Calculated properties

When an additional Br atom in a-Ti$_{42}$Si$_{8}$N$_{50}$ (in one cell, at the highest saddle of the easiest endless path, with nearby atoms Ti 2.33, Si 2.39, Ti 2.49, Ti 2.55, N 2.60, N 2.65, N 2.66 Å away) is calculated with r2SCAN (remark: a learned potential made the glass; no mode is imaginary here, as the unstable one also moves the host), the vibrational frequency of Br in the fixed host (lowest of three modes) is 23 cm⁻¹, the vibrational frequency of Br in the fixed host (middle of three modes) is 219 cm⁻¹ and the vibrational frequency of Br in the fixed host (highest of three modes) is 284 cm⁻¹.